Within r2SCAN, cubic Cu [Fm-3m] (fully relaxed (111)[1-10] shear deformation) is found to have a normal strain εn across the shear plane at γ = 1.4% of 0.0 %, a normal strain εn across the shear plane at γ = 3.5% of 0.1 %, a normal strain εn across the shear plane at γ = 7% of 0.2 %, a normal strain εn across the shear plane at γ = 10.5% of 0.3 %, a normal strain εn across the shear plane at γ = 12.2% of 0.3 % and a normal strain εn across the shear plane at γ = 14% of 0.3 %.